Simulation summary

r2SCAN+rVV10 run on LiBrO4·3H2O in P63mc finished: m_n* parallel to the (001) plane = 0.96 m_e, electron effective mass along [001] = 0.90 m_e
r2SCAN+rVV10 run on Cl6CsRhTl in P312 finished: m_n* parallel to the (001) plane = 23 m_e
r²SCAN run on BiSc3S6 in P21/m finished: electron mass parallel to the b-axis = 0.53 m_e, m_e* at 2° from c = 2.2 m_e, CB effective mass m_e* at 2° from the a* direction = 12 m_e
r2SCAN+U run on RbGdFeO3 in P21/m finished: electron mass parallel to the b-axis = 0.54 m_e, effective mass of electrons at an angle of 27° to [101] = 0.64 m_e, effective mass of electrons at an angle of 7° to [10−1] = 0.66 m_e
r2SCAN+rVV10 run on WO2F2 in Pmc21 finished: electron effective mass along [001] = 0.39 m_e, electron mass parallel to the b-axis = 1.1 m_e
r2SCAN+rVV10 run on NbSeS in R3m finished: m_n* parallel to the (001) plane = 2.4 m_e, electron effective mass along [001] = 40 m_e
r2SCAN+rVV10 run on CsRbSe3V in C2/m finished: CB effective mass m_e* at 19° from the a* direction = 2.2 m_e, m_e* at 19° from c = 6.0 m_e, electron mass parallel to the b-axis = 10 m_e
r²SCAN run on Ba5F2HfN4 in Amm2 finished: electron mass parallel to the b-axis = 0.45 m_e, m_e* along a = 0.57 m_e, electron effective mass along [001] = 1.2 m_e
r²SCAN run on N2OTi2 in P1 finished: electron effective mass m* along a direction tilted 6° from the reciprocal axis b* = 0.83 m_e, m_e* at 2° from c = 0.93 m_e, effective electron mass at 19° to the a direction = 0.99 m_e
r2SCAN+rVV10 run on C3H9NOSi in P2_1/c finished: electron mass parallel to the b-axis = 1.5 m_e, m_e* at 8° from c = 3.7 m_e, CB effective mass m_e* at 8° from the a* direction = 5.7 m_e
r²SCAN run on Al2BBiO6 in C2/c finished: electron mass parallel to the b-axis = 1.2 m_e, effective mass of electrons at an angle of 4° to [10−1] = 2.4 m_e, electron effective mass along a direction 25° from the reciprocal axis c* = 3.6 m_e
r2SCAN+rVV10 run on C15H12N2OS in P-1 finished: electron effective mass m_e* (9° off the b-axis) = 5.7 m_e, CB effective mass m_e* at 10° from the a* direction = 13 m_e, electron effective mass along a direction 7° from the reciprocal axis c* = 25 m_e